Computed values

Within optB88-vdW//r2SCAN+rVV10, WCl5 adsorbed on a full inhibitor layer of bis(dimethylamino)dimethylsilane (bound by SiMe2(NMe2)2 → SiC4H12N* + C2H6N*; 1.3 per nm²), less one molecule per cell, on bare W(110) surface (1.48 nm² cell) (remark: not checked against measurements) is found to have an E_ads of the molecule (negative = bound) of -5.81 eV. Dichlorobis(cyclopentadienyl)hafnium adsorbed on a full inhibitor layer of acetic acid (bound by AcOH → C2H3O2* + ½ H2; 7.6 per nm²), less one molecule per cell, on bare Ru(0001) surface (1.57 nm² cell) was studied in r2SCAN+rVV10 (remark: not checked against measurements), where its E_ads of the molecule (negative = bound) equals -0.49 eV. Bis(ethylcyclopentadienyl)ruthenium adsorbed on AlN(0001) with every outermost Al atom capped, 75% by NH2 and 25% by NH3 (1.00 nm² cell) was studied in r2SCAN+rVV10 (remark: not checked against measurements; crowded by its periodic images; the polar slab has an unscreened field), where its E_ads of the molecule (negative = bound) equals -0.82 eV. N,N-dimethylaniline adsorbed on methyl-functionalized amorphous SiO2 (model of SiOCH) with 2.8 Si-CH3/nm² and 1.4 OH/nm² (1.45 nm² cell) was studied in HSE06-D3(BJ)//r2SCAN+rVV10 (remark: not checked against measurements; one patch of a glass that a learned potential made; the slab may have a lower form), where its E_ads of the molecule (negative = bound) equals -0.98 eV. Methylsilane adsorbed on a-Si2N2O (NH2: 1.7 nm⁻², OH: 3.4 nm⁻², NH: 3.4 nm⁻²) (1.18 nm² cell) was studied in optB88-vdW//r2SCAN+rVV10 (remark: not checked against measurements; one patch of a glass that a learned potential made; the slab has a lower form), where its E_ads of the molecule (negative = bound) equals -0.48 eV. Within ωB97M-V//r2SCAN+rVV10, (cyclopentadienyl)tris(dimethylamido)hafnium adsorbed on a full inhibitor layer of HCOOH (bound by HCOOH + OH* → CHO2* + H2O; 6.7 per nm²), less one molecule per cell, on amorphous HfO2 with 6.7 OH per nm² (1.19 nm² cell) (remark: not checked against measurements; one patch of a glass that a learned potential made) is found to have an E_ads of the molecule (negative = bound) of -1.19 eV. Within r2SCAN+rVV10, bis(ethylcyclopentadienyl)ruthenium adsorbed on a full inhibitor layer of 1-hexyne (bound by BuCCH → C6H9* + ½ H2; 6.1 per nm²) on bare Cu(111) surface (1.48 nm² cell) (remark: not checked against measurements) is found to have an E_ads of the molecule (negative = bound) of -0.41 eV. Within optB88-vdW//r2SCAN+rVV10, MoO2Cl2 adsorbed on a full inhibitor layer of (dimethylamino)trimethylsilane (bound by SiMe3(NMe2) + H* → SiC3H9* + C2H7N; 3.4 per nm²) on a-TiO2 slab with 4.1 surface OH per nm² (1.46 nm² cell) (remark: not checked against measurements; one patch of a glass that a learned potential made) is found to have an E_ads of the molecule (negative = bound) of -0.61 eV. HfCl4 adsorbed on a full inhibitor layer of acetic acid (bound by AcOH + NH2* → C2H3O2* + NH3; 4.3 per nm²), less one molecule per cell, on a-Si3N4 with an areal density of 4.3 per nm² for NH2 and 4.3 per nm² for NH (1.16 nm² cell) was studied in ωB97M-V//r2SCAN+rVV10 (remark: not checked against measurements; one patch of a glass that a learned potential made; the slab has a lower form), where its E_ads of the molecule (negative = bound) equals -2.32 eV. Within optB88-vdW//r2SCAN+rVV10, bis(ethylcyclopentadienyl)ruthenium adsorbed on a full inhibitor layer of dichlorodimethylsilane (bound by SiMe2Cl2 → SiC2H6Cl* + Cl*; 1.7 per nm²) on clean (100) surface of TiN (1.78 nm² cell) (remark: not checked against measurements) is found to have an E_ads of the molecule (negative = bound) of -1.16 eV. HfCl4 adsorbed on bare Ta(110) surface (1.23 nm² cell) was studied in rev-vdW-DF2//r2SCAN+rVV10 (remark: this method missed its lab check on desorption), where its E_ads of the molecule (negative = bound) equals -2.74 eV. Within RPBE//r2SCAN+rVV10, H2O adsorbed on a full inhibitor layer of bis(dimethylamino)dimethylsilane (bound by SiMe2(NMe2)2 → SiC6H17N2* + ½ H2; 2.0 per nm²) on bare Mo(110) surface (1.54 nm² cell) (remark: r2SCAN+rVV10 missed its lab check on layers' densities and losses; includes a rearrangement of the surface) is found to have an E_ads of the molecule (negative = bound) of 0.35 eV. Within r2SCAN+rVV10, MoCl5 adsorbed on a full inhibitor layer of acetic acid (bound by AcOH + OH* → C2H3O2* + H2O; 3.9 per nm²) on a-Ta2O5 slab with 4.7 surface OH per nm² (1.27 nm² cell) (remark: not checked against measurements; one patch of a glass that a learned potential made; the slab has a lower form) is found to have an E_ads of the molecule (negative = bound) of -1.47 eV. Within rev-vdW-DF2//r2SCAN+rVV10, (dimethylamino)trimethylsilane adsorbed on amorphous MoO3 with 4.1 OH per nm² (a model of molybdenum's native oxide) (1.46 nm² cell) (remark: not checked against measurements; a lower, reacted state exists; an electron probably moves on adsorption; one patch of a glass that a learned potential made; the adsorbed molecule is an ion) is found to have an E_ads of the molecule (negative = bound) of -0.82 eV. Within optB88-vdW//r2SCAN+rVV10, H2O adsorbed on a full inhibitor layer of acetic acid (bound by AcOH + OH* → C2H3O2* + H2O; 5.6 per nm²) on Cu2O(100) with 5.6×10¹⁴ cm⁻² bridging OH (copper native oxide model) (1.43 nm² cell) (remark: r2SCAN+rVV10 missed its lab check on layers' densities and losses; the reference surface relaxed to a lower form) is found to have an E_ads of the molecule (negative = bound) of -0.38 eV. Within ωB97M-V//r2SCAN+rVV10, pyridine adsorbed on a-Al2O3 slab with 7.2 surface OH per nm² (1.11 nm² cell) (remark: not checked against measurements; includes a surface proton's move; one patch of a glass that a learned potential made; the slab has a lower form) is found to have an E_ads of the molecule (negative = bound) of -1.49 eV.